Simulation summary

formula	space group	case	functional	remark	result
RuNdAsO	No. 129	mobile electrons	r²SCAN with spin–orbit coupling	The undoped crystal's own electrons and holes change the coefficient by 10 μV/K or more up to 10²¹ per cm³ at 300 K, up to 10²¹ at 600 K and up to 10²¹ at 900 K, and the second set's often at heavier doping and lower temperature too. Those values, of which some even have their sign reversed, hang on the overlap, and on giving electrons and holes the same relaxation time. r2SCAN can close a real gap. In the DFT code and without spin-orbit coupling, HSE06 gives these bands no gap	S (900 K, doping 1e+18 cm⁻³) 5 μV K⁻¹; S (900 K, doping 1e+19 cm⁻³) 5 μV K⁻¹; S (900 K, doping 1e+20 cm⁻³) 5 μV K⁻¹; S (900 K, doping 1e+21 cm⁻³) 5 μV K⁻¹
ZrGe2F8	C2/m	electrons	HSE06 with spin–orbit coupling	-	S (900 K, doping 1e+18 cm⁻³) -795 μV K⁻¹; S (900 K, doping 1e+19 cm⁻³) -596 μV K⁻¹; S (900 K, doping 1e+20 cm⁻³) -398 μV K⁻¹; S (900 K, doping 1e+21 cm⁻³) -201 μV K⁻¹
VAg₃Se₂S₂	No. 35	p-type carriers	HSE06 with spin–orbit coupling	-	S (300 K, doping 1e+18 cm⁻³) 474 μV K⁻¹; S (300 K, doping 1e+19 cm⁻³) 284 μV K⁻¹; S (300 K, doping 1e+20 cm⁻³) 152 μV K⁻¹; S (300 K, doping 1e+21 cm⁻³) 65 μV K⁻¹
IrScBa₃O₆	No. 167	at 600 K	DFT-r2SCAN	-	phonon frequency below which 50% of the heat is carried for a grain size of 100 nm 73 cm⁻¹; phonon frequency below which 90% of the heat is carried for a grain size of 100 nm 258 cm⁻¹
RuAg₃Ca₂O₆	No. 12	at 300 K	DFT-r2SCAN	-	κ_ph ∥ a 5.6 W m⁻¹ K⁻¹; κ_L,b 5.5 W m⁻¹ K⁻¹; lattice part of the thermal conductivity along c 9.1 W m⁻¹ K⁻¹
Ag₂KPS₄	No. 121	-	DFT-r2SCAN	-	ordinary refractive index 2.362; refractive index for light polarized along the c axis 2.214
SnNb₂C MAX phase	-	-	DFT-r2SCAN	-	temperature coefficient of resistance (TCR) at 300 K 0.40 % per K; specific electrical resistance at 77 K 2.3 uOhm cm; resistivity of a 8 nm nanowire along the most favorable of the three axes at 300 K 24 uOhm cm; current-weighted MFP at 300 K 6.9 nm; Drude momentum relaxation time at 300 K 9.2 fs; electronic thermal conductivity LσT at 300 K (Wiedemann–Franz) 42 W m⁻¹ K⁻¹
In₂SrP₂	No. 194	at 300 K	r²SCAN+rVV10	-	frequency ω at which the normalized cumulative κ_L reaches 50% 51 cm⁻¹; frequency ω at which the normalized cumulative κ_L reaches 90% 119 cm⁻¹
CoNbSi	No. 62	-	r²SCAN with spin–orbit coupling	The undoped crystal's own electrons and holes change the coefficient by 10 μV/K or more up to 10²¹ per cm³ at 300 K, up to 10²¹ at 600 K and up to 10²¹ at 900 K, and the second set's often at heavier doping and lower temperature too. Those values, of which some even have their sign reversed, hang on the overlap, and on giving electrons and holes the same relaxation time	n_i at 300 K 7.5e+20 per cm³; n_i at 600 K 9.7e+20 per cm³; n_i at 900 K 1.4e+21 per cm³
Mn(H₂PO₄)₂·2H₂O	No. 14	-	r²SCAN+U+rVV10	without LO-TO splitting	top zone-centre optical mode 3386 cm⁻¹
Pd₃SrO₆	No. 65	at 600 K	DFT-r2SCAN	-	median mean free path Λ of thermal energy carriers 54 nm; v_median of heat-carrying phonons 3.0 km s⁻¹; τ_median of heat-conducting phonons 15 ps
Ru₃Sr₂O₁₀	No. 2	-	DFT-r2SCAN	-	bulk modulus (K) 61 GPa
Cd₃O₂S	No. 9	-	r²SCAN with spin–orbit coupling	The undoped crystal's own electrons and holes change the coefficient by 10 μV/K or more up to 10¹⁹ per cm³ at 600 K and up to 10²⁰ at 900 K, and the second set's often at heavier doping and lower temperature too. Those values, of which some even have their sign reversed, hang on the gap, and on giving electrons and holes the same relaxation time. r2SCAN usually makes a gap too narrow. HSE06 gives these bands a gap of 1.14 eV	undoped σ/τ along the least conducting axis at 300 K 0.00048 ×10¹⁸ per Ω m s; undoped σ/τ along the least conducting axis at 600 K 0.088 ×10¹⁸ per Ω m s; undoped σ/τ along the least conducting axis at 900 K 0.61 ×10¹⁸ per Ω m s
AlNa₃As₂	No. 72	-	r²SCAN with spin–orbit coupling	-	n_i at 900 K 9.8e+15 per cm³
AgInTeS4	Imma	holes	HSE06 with spin–orbit coupling	-	S (900 K, doping 1e+18 cm⁻³) 592 μV K⁻¹; S (900 K, doping 1e+19 cm⁻³) 586 μV K⁻¹; S (900 K, doping 1e+20 cm⁻³) 390 μV K⁻¹; S (900 K, doping 1e+21 cm⁻³) 190 μV K⁻¹
GaCuI₄	No. 82	-	r²SCAN and r²SCAN+rVV10	signs depend on the cell's orientation	ionic Pockels tensor component r41^ion 2.46 pm/V; ionic Pockels tensor component r63^ion 1.08 pm/V; ionic Pockels tensor component r13^ion 0.35 pm/V; ionic Pockels tensor component r51^ion 0.54 pm/V